Simulation summary

| Crystal | System | Method | Remark | Result |
|---|---|---|---|---|
| HfS2 (P-3m1) with As on 5.56% of the S sites (1.7×10²¹ cm⁻³) | bulk layered crystal, periodic array of neutral dopants, at the undoped r2SCAN+rVV10 lattice, no spin-orbit coupling | LAK on r2SCAN+rVV10 geometries | not checked against measurements; its carriers are neither clearly free nor bound; the valence band edge is ill-defined | calculated mean energy of the lowest minority-spin impurity band in the gap (above the valence band edge) 0.07 eV; calculated bottom of the lowest minority-spin impurity band in the gap (above the valence band edge) -0.13 eV; calculated top of the lowest minority-spin impurity band in the gap (above the valence band edge) 0.39 eV; filling of the lowest minority-spin impurity band in the gap 96 %; share on As of the lowest minority-spin impurity band in the gap 31 %; share on As's neighbors of the lowest minority-spin impurity band in the gap 21 % |
| N-substituted 4H-SiC (P63mc, dopant concentration 3.8×10²⁰ cm⁻³, 0.781% of Si positions) | periodic array of neutral dopants, site beside 4 C (quasi-cubic), at the undoped r2SCAN lattice, site symmetry m, no spin-orbit coupling | r2SCAN | not checked against measurements; another form is close in energy, and other methods may prefer it | calculated mean energy of the lowest minority-spin impurity band in the gap (above the valence band edge) 0.31 eV; calculated bottom of the lowest minority-spin impurity band in the gap (above the valence band edge) 0.19 eV; calculated top of the lowest minority-spin impurity band in the gap (above the valence band edge) 0.45 eV; filling of the lowest minority-spin impurity band in the gap 100 %; share on N of the lowest minority-spin impurity band in the gap 19 %; share on N's neighbors of the lowest minority-spin impurity band in the gap 24 % |
| 3C-SiC (F-43m) with Be on 3.12% of the C sites (1.5×10²¹ cm⁻³) | periodic array of neutral dopants, at the undoped r2SCAN lattice, site symmetry -42m, no spin-orbit coupling | LAK on r2SCAN geometries | not checked against measurements; another form is close in energy, and other methods may prefer it; the valence band edge is ill-defined | calculated mean energy of the lowest minority-spin impurity band in the gap (above the valence band edge) 0.85 eV; calculated bottom of the lowest minority-spin impurity band in the gap (above the valence band edge) 0.58 eV; calculated top of the lowest minority-spin impurity band in the gap (above the valence band edge) 1.10 eV; filling of the lowest minority-spin impurity band in the gap 100 %; share on Be of the lowest minority-spin impurity band in the gap 25 %; share on Be's neighbors of the lowest minority-spin impurity band in the gap 28 % |